DFT results

| formula | symmetry | case | theory | result |
|---|---|---|---|---|
| YbB12 | Fm-3m | - | DFT-PBEsol | formation enthalpy -0.22 eV atom⁻¹ |
| rubidium calcium bromide (Rb₄CaBr₆) | R3̄c | neutral V_{Rb} defect (6-fold site), simulation box of 44 atoms | DFT-HSE06 | net magnetic moment of the simulation cell (spin only) 1 μ_B |